{"compound": "GaAl5", "space_group": "P-6m2, no. 187", "system": "Cu_{Ga}, 1/4 substitution", "method": "r²SCAN+D3(BJ)", "remark": "doubtful", "density of states within about 0.4 eV of the Fermi level [states/eV per atom]": 0.328}
{"compound": "Hf4InC2As", "space_group": "P-6m2, no. 187", "system": "neutral In_{i}, simulation box of 32 atoms", "method": "WC", "density of states within about 0.4 eV of the Fermi level [states/eV per atom]": 0.271}
{"compound": "ZrTa3Si4C8", "space_group": "P1, no. 1", "method": "r2SCAN meta-GGA", "density of states within about 0.4 eV of the Fermi level [states/eV per atom]": 0.285, "energy of mixing from TaSiC2 and ZrSiC2 in the Cm structure [meV/atom]": -1.751}
{"compound": "La7Ir3", "space_group": "P63mc, no. 186", "method": "BLYP", "density of states within about 0.4 eV of the Fermi level [states/eV per atom]": 1.087}
{"compound": "Sc3ZnO", "space_group": "Pm-3m", "method": "DFT (PBEsol)", "density of states within about 0.4 eV of the Fermi level [states/eV per atom]": 0.479, "shear modulus (Hill average) [GPa]": 81.98, "Young's modulus (Hill average) [GPa]": 197.1, "elastic constant C11 [GPa]": 225.6, "elastic constant C12 [GPa]": 52.66, "elastic constant C44 [GPa]": 79.12}
{"compound": "Ca2Pt2In", "space_group": "C2/c, no. 15", "method": "BEEF-vdW", "density of states within about 0.4 eV of the Fermi level [states/eV per atom]": 0.393}
{"compound": "Ti8In19Hg", "space_group": "Cmmm, no. 65", "method": "DFT-LDA", "remark": "doubtful: the average over energy may be far from the value at the Fermi level itself, and can even change the other way", "density of states within about 0.4 eV of the Fermi level [states/eV per atom]": 0.715}
{"compound": "LaPdCuZn", "space_group": "R3m, no. 160", "system": "neutral Cu_{Pd}, simulation box of 32 atoms", "method": "N12", "density of states within about 0.4 eV of the Fermi level [states/eV per atom]": 0.688}
{"compound": "Cu8Sn", "space_group": "I4/mmm", "system": "neutral Sn-on-Cu antisite (next to 10 Cu and 2 Sn), 27-atom cell", "method": "DFT (PBEsol)", "density of states within about 0.4 eV of the Fermi level [states/eV per atom]": 0.309}
{"compound": "Sr2MgRhO6", "space_group": "R-3", "system": "Eu substituting for Sr, 1 in 6", "method": "DFT (PBEsol)", "remark": "not the ground state; doubtful", "density of states within about 0.4 eV of the Fermi level [states/eV per atom]": 0.615, "spin polarisation near the Fermi level [%]": 30.89, "net spin moment of the cell [μB]": 8.992, "largest spin moment on one atom [μB]": 6.158}
{"compound": "Ru3Co3Cu2", "space_group": "Pmm2, no. 25", "method": "r2SCAN meta-GGA", "density of states within about 0.4 eV of the Fermi level [states/eV per atom]": 0.858, "spin polarisation near the Fermi level [%]": -6.72, "largest spin moment on one atom [μB]": 2.064}
{"compound": "Y4ZnSe3", "space_group": "I4/mmm", "system": "neutral Se vacancy (site 1 of 2), 32-atom cell", "method": "r²SCAN+SOC", "density of states within about 0.4 eV of the Fermi level [states/eV per atom]": 0.499}